DFT results

Compound & System & Method & Remark & ⁶⁷Zn C_Q [MHz] & Quadrupole asymmetry parameter η \\
\hline
amorphous InGaZnO$_4$ (a-InGaZnO$_4$) & Zn atom (bonded to 4 O; 2.53 Å from the defect) at interstitial H (charge -1; as a hydroxyl; nearest metals In at 2.4 Å, Zn at 2.5 Å, Ga at 2.6 Å, Zn at 2.9 Å and In at 3.0 Å) & r2SCAN meta-GGA & such values missed their lab check; a learned potential made the glass; the structure isn't a minimum in HSE06; it may ionize in a larger cell; metals trap two of the electrons, and in HSE06 such forms are almost never as stable as charge +1 & 21.2 & 0.39 \\